Calculated properties

| Formula | Symmetry | System | Functional | Remark | Result |
|---|---|---|---|---|---|
| (110) monoclinic SrV3O8 surface | C2/m, no. 12 | slab thickness = 14.0 Å | r2SCAN | - | net spin moment 0.08 μB per atom |
| hexagonal HfNbN2 | P-6m2, no. 187 | carbon incorporated on the nitrogen sublattice (C_N) (next to 3 Hf and 3 Nb), site fraction 1/24 | r²SCAN+SOC | doubtful: it includes the strain energy of another functional's geometry | substitution energy E_sub 1.33 eV |
| tetragonal MnFeCoPd | P4mm, no. 99 | - | PBEsol | without LO-TO splitting | highest-frequency Γ mode without LO–TO splitting 288 cm⁻¹ |
| tetragonal Ca3Mg4La | P4/mmm, no. 123 | - | PBEsol | - | elastic stiffness c33 30.34 GPa; elastic stiffness c44 25.58 GPa; Voigt-Reuss-Hill Poisson ratio ν_VRH 0.330 |
| monoclinic VSnSSe3 | Pm, no. 6 | ultrathin sheet, 1 monolayer | r²SCAN+D3(BJ) | - | cleavage energy E_cl 0.35 J/m2 |
| monoclinic Nb2Mo3Se10 | Cm, no. 8 | ultrathin sheet, 1 monolayer | HSE06+D3(BJ) | doubtful: this k-mesh is coarse for a metal | ionisation energy 5.85 eV |
| (010) orthorhombic Au3Sb2 surface | Pbam, no. 55 | slab thickness = 12.6 Å | HSE06 | doubtful: it includes the strain energy of another functional's geometry | surface energy per unit area 0.40 J/m2 |
| monoclinic V5S8 (pentavanadium octasulfide) | C2/m, no. 12 | tantalum incorporated on the vanadium sublattice (Ta_V) (site 2 of 3), site fraction 1/10 | r²SCAN+D3(BJ) | - | electronic density of states near the Fermi level (within about 0.4 eV) 0.336 states/eV per atom; spin polarization ratio near the Fermi energy 74.82 %; largest local magnetic moment (spin contribution) 1.972 μ_B |
| hexagonal Mo4Co3 | P6/mmm, no. 191 | - | PET-OMat-S (machine-learned potential) | - | E_form -0.01 eV per atom |
| orthorhombic Hf2ZrIn3 | Cmmm, no. 65 | - | MACE-MPA-0 (machine-learned potential) | without LO-TO splitting | highest-frequency Γ mode without LO–TO splitting 161 cm⁻¹ |
| HfPtCuIn | F-43m | - | r2SCAN | - | electronic density of states near the Fermi level (within about 0.4 eV) 0.334 states/eV per atom |
| (11-20) hexagonal MgPbSSe surface | P-6m2, no. 187 | slab thickness = 8.0 Å | PBEsol | - | ionisation energy 5.24 eV |
| (010) monoclinic NbVO5 surface | P2_1/m, no. 11 | slab thickness = 5.5 Å | CHGNet 0.3.0 (machine-learned potential) | - | surface energy per unit area 0.32 J/m2 |
| (001) monoclinic Y2OS2 surface | P2_1/c, no. 14 | slab thickness = 6.7 Å | r2SCAN | - | electron affinity (EA) 3.36 eV |
| TiF2 | Fm-3m | - | r2SCAN | - | largest local magnetic moment (spin contribution) 1.769 μ_B |
| tetragonal BaIr2BP | I4mm, no. 107 | neutral boron antisite on the phosphorus site (B_P), 25-atom simulation cell | PBEsol | - | electronic density of states near the Fermi level (within about 0.4 eV) 0.276 states/eV per atom |